Task: estimate the LDA result for the (010) surface of CoNiAlAs [Pmc21] (17.1 Å film).
Answer: surface energy σ 2.41 J/m2

Task: estimate the LDA result for AsGa2InP2 (010) [Imm2] (6.0 Å film) (remark: doubtful: it includes the strain energy of another functional's geometry).
Answer: surface energy σ 0.96 J/m2

Task: estimate the r2SCAN+D3(BJ) result for the (0001) surface of alpha-quartz GeO2 [P3221] (5.7 Å film) (remark: doubtful: it includes the strain energy of another functional's geometry).
Answer: surface energy σ 2.03 J/m2

Q: What does WC give for the (10-10) surface of CuZn [R-3m] (3.8 Å film) (remark: doubtful: it includes the strain energy of another functional's geometry)?
A: The surface energy σ is 1.75 J/m2.